crystal  space group  method  calculated band gap E$_{g}$ [eV]
ordered Cs$_{0.5}$K$_{1.5}$Se  P$\bar{3}$m1, trigonal  r²SCAN  2.33